First-principles data

AgAl (#166), +1.2% equibiaxial strain in (0001) by PET-OMAD-S (machine-learned potential) -> elastic strain energy 3.873 meV atom⁻¹, mean in-plane stress (negative in compression) 2.915 GPa
Re₂SnTe₈W (#6), under an applied pressure of 4 GPa by PBE+D3(BJ) -> length of lattice vector a 6.301 angstrom, b-axis lattice constant 3.349 angstrom, c-axis length 13.42 angstrom, crystal density 9.994 g/cc, ⟨d_NN⟩ 2.740 angstrom, d_min(Sn–first shell) 2.856 angstrom
H₂KO₃PTe (#8), +1.2% [010] uniaxial strain by HSE06@PBE -> calculated energy gap 4.1 eV
ScGaAl4N6 (Cm) by PET-OMAD-S+D3(BJ) (machine-learned potential) -> incompressibility 189 GPa